We ran scalar-relativistic ωB97M-V on the isolated neutral Mg–Cd diatomic system (energy: CM frame, scattering: classical, potential: repulsive part, state: lowest found) (remark: not checked against measurements) and found that its σ_MT(E = 100 eV) is 3.71 Å², its σ_MT(E = 300 eV) is 2.22 Å², its σ_MT(E = 1000 eV) is 1.09 Å² and its σ_MT(E = 3000 eV) is 0.517 Å².

When Al-site Fe at the (111) superlattice intrinsic stacking fault in scandium trialuminide (Al3Sc) [Pm-3m] (one half-crystal displaced by 1/3[-1-12] relative to the other) is calculated with PBEsol on r2SCAN geometries (remark: not checked against measurements), the segregation energy at the site closest to the fault plane (negative = bound) is -0.217 eV.

When an O atom (bonded to 1 In, 1 Ga and 1 Zn at 1.82 to 2.05 Å) in amorphous In-Ga-Zn-O (In:Ga:Zn = 3:1:2) (no defects, quench #5) is calculated with HSE06 on r2SCAN geometries (remark: such values missed their lab check; a learned potential made the glass), the nuclear quadrupole coupling constant C_Q of ¹⁷O is 5.76 MHz.

We ran r2SCAN+rVV10 on a surface Rh atom (bonded to H and 9 Rh; level with the adsorbate-free surface's top heavy atom; one of 3 alike) beside reacted HCl (split into Cl (on Rh) and H (on Rh)) on clean Rh(111) (θ = 1.01 nm⁻²) (remark: other products may be lower) and found that its d(Rh–H) is 1.84 angstrom, its smallest bond length d(Rh–Rh) is 2.63 angstrom and its longest Rh–Rh bond is 2.73 angstrom.

We ran DD-r2SCAN on an Al vacancy next to Y substituting for Al in wurtzite aluminium nitride (spin-polarized, total moment 1 μB at charge state -2 and 0 μB at charge state -3, not the lowest-energy structure but a metastable one at charge state -3) and found that its (2−/3−) defect level above the top of the valence band is 3.46 eV and its (2−/3−) defect level below the bottom of the conduction band is 3.19 eV.

When CH2F2 adsorbate on a fluorinated α-Al2O3(0001) slab, 15.3 bridging F atoms/nm² (intact molecule, surface coverage 0.73 nm^-2) is calculated with r2SCAN+rVV10, the distortion energy of the surface on adsorption is 0.00 eV, the energy cost of distorting the adsorbate from its free geometry to its adsorbed geometry is 0.00 eV, the ΔE_int of the deformed adsorbate and slab is -0.21 eV, the change in nonlocal dispersion energy on adsorption is -0.13 eV, the change in vibrational zero-point energy (ZPE) due to adsorption is 0.02 eV and the highest harmonic ν̃ of the adsorbate is 3113 cm-1.

When the reaction O-H* + Hf(MeCp)2Me(OMe) → O-Hf(MeCp)2Me* + MeOH (Hf(MeCp)2Me(OMe) = methoxo(methyl)bis(methylcyclopentadienyl)hafnium) at a full inhibitor layer of butanethiol (bound by BuSH + OH* → C4H9S* + H2O; 3.3 per nm²), less one molecule per cell, on amorphous HfO2 film surface with an areal OH density of 6.7/nm² (1.19 nm² supercell, gas pressure 10 Pa) is calculated with transition-state theory on ωB97M-V//r2SCAN+rVV10 (remark: not checked against measurements; one patch of a glass that a learned potential made; with estimated vibrations), the activation energy for reaction out of the adsorbed state from the Arrhenius equation at 250 °C is 0.37 eV, the common logarithm of the forward reaction rate coefficient (per second, from the adsorbed state) at 250 °C is 6.9, the decadic logarithm of the reverse reaction rate constant, k in s⁻¹, at 250 °C is 9.7, the −k_B d ln k_des/d(1/T) of the gaseous product at 250 °C is 0.64 eV, the base-10 logarithm of the product desorption rate constant in s⁻¹ at 250 °C is 9.5 and the log10 of the reactive sticking coefficient at 250 °C is -3.0.

When gaseous SnCl2(SMe2)⁺ (doublet, cation of: dichloro(dimethyl sulfide)tin) is calculated with ωB97X-D3(BJ), the Sn Hirshfeld charge is 0.60 e, the lowest Cl Hirshfeld atomic charge is -0.09 e, the highest q_Hirshfeld among the Cl atoms is -0.08 e, the Hirshfeld charge on the dimethyl sulfide ligand is 0.56 e, the Hirshfeld spin on Sn is 0.57 and the spin population (Hirshfeld) of each chlorine atom is 0.14.

We ran LDA on Ti-doped monoclinic ZrO2 (P21/c) with 12.5% of cation sites substituted (on a (111) polar-phase template at +2% epitaxial strain, in its own energetically favored orientation, one Zr28Ti4O64 quasirandom configuration) (remark: not checked against measurements) and found that its calculated electronic band gap (counting any defect levels) is 3.15 eV.

When AlF2I* → AlFI* + F* on Al/Co-terminated CoAl(110) is calculated with RPBE//rev-vdW-DF2 (remark: this method puts whole depositions too far uphill; a pose with a barely broken bond is lower; a bond is so stretched that an adsorbate may be little more than its pieces), the ΔE of reaction with adsorbates at infinite separation is -0.12 eV.

When the gas-phase dissociation GaMe2(SiH3)⁻ → GaMe(SiH3) + CH3⁻ is calculated with ωB97M-V//ωB97X-D3(BJ) (remark: not checked against measurements), the D(0 K) is 3.43 eV.

When a Zn atom (bonded to 4 O; 2.50 Å from the defect) at interstitial H (charge -1; as a hydroxyl; nearest metals Zn at 2.3 Å, Zn at 2.3 Å, Zn at 2.5 Å, In at 2.6 Å and Ga at 2.7 Å) in amorphous In-Ga-Zn-O (In:Ga:Zn = 5:1:6) is calculated with r2SCAN (remark: such values missed their lab check; a learned potential made the glass; it may ionize in a larger cell; metals trap two of the electrons, and in HSE06 such forms are almost never as stable as charge +1; includes a lasting rearrangement of the glass), the ⁶⁷Zn NQCC (C_Q) is -21.6 MHz and the EFG asymmetry parameter η is 0.48.

We ran HISS on an O vacancy near the interface of an amorphous HfO2 layer on a MoS2 monolayer (1.1 Å into the amorphous HfO2 from interface 1, total charge +2, reaction: H in the O vacancy + H on a nearby anion → the vacancy + H2) (remark: one path at one site in one model; may include a change elsewhere in the stack; the reactants have a lower arrangement; not checked against measurements) and found that its forward energy barrier is 1.27 eV and its reaction energy ΔE_r (E_FS − E_IS) is 0.00 eV.

When rhombohedral InGaZnO4 (R3m) with Lu substituting for 25% of the In (3.1×10²¹ dopants per cm³) (ordered uncharged dopants in a crystal with separate gallium and zinc layers, r2SCAN-optimized lattice of the undoped material, spin-orbit effects ignored) is calculated with HSE06 on r2SCAN geometries (remark: not checked against measurements), the free-carrier-to-dopant ratio n_free/N_dop (carriers in host bands) is 0.00, the calculated intrinsic band gap of the host material is 2.996 eV and the calculated minimum filled-to-empty band gap E_gap of the doped material across the Brillouin-zone sampling points is 3.281 eV.

We ran rev-vdW-DF2 on a (101) slab of niobium trialuminide (NbAl3) [I4/mmm] (outer planes as cut: Al/Al/Al/Nb at depths of 0.0/0.9/1.8/2.6 Å, axes: 3.8 × 3.8 × 8.6 Å) (remark: not checked against measurements) and found that its WF is 4.75 eV.

We ran PBEsol on Ti-site-substituted SrTiO3 in the perovskite structure (3 Sn per 8 f.u.) (single quasirandom supercell with P1 symmetry at zero stress, pseudocubic axes a, b, c from shortest to longest) (remark: not checked against measurements; functionals disagree on how polar it is; omits the quantum motion that keeps real SrTiO3 non-polar; includes local shifts around the defects) and found that its mean Ti polar displacement ⟨u_a⟩ is 0.054 angstrom, its average b-axis polar displacement of titanium atoms is 0.052 angstrom and its mean polar off-centring of titanium along the c axis is 0.036 angstrom.